Computed values

trigonal La$_{4}$Pb$_{2}$I$_{3}$ (No. 164) by PBEsol -> logarithmic mean energy of the phonons that couple 9.4 meV, product of λ and the phonons' mean square energy 29 meV²